Calculated properties

crystal; symmetry; system; theory; remark; result
Hf3S2Se2Te2; C2/m; -; GGA-PBEsol; doubtful; DOS within ~0.2 eV of EF 0.115 states/eV per atom
AlFeLa2O6; P4/mmm; -; PET-OMat-S (machine-learned potential); -; "VRH shear modulus G 108.9 GPa; VRH Young's modulus 254.3 GPa; elastic stiffness constant C11 253.6 GPa; elastic stiffness constant C12 64.99 GPa; elastic stiffness constant C13 60.45 GPa; elastic stiffness constant C33 270.3 GPa"
SSeSn; R3m; -; PBE+D3(BJ); -; volume 22.6 Å3/atom
L10 NiPd; -; -; GGA-PBE; -; total magnetic moment per atom 0.55 Bohr magnetons per atom
Ge6Pb2Si3Sn; P31m; -1.6% equibiaxial strain in (0001); MS2; -; volume 25.0 Å3/atom
GeO4Si; P21/c; +0.5% axial strain in the [100] direction; GGA-PBE; -; "largest O–ligand distance in the first coordination shell 1.916 Å; average strain perpendicular to the loading direction -0.127 %"
CsAu; Pm-3m; -; r²SCAN; -; hole effective mass mh* harmonically averaged over directions 0.140 m_e
HfPdSi; Pnma; -; SevenNet-l3i5 (machine-learned potential); -; E_form -0.96 eV per atom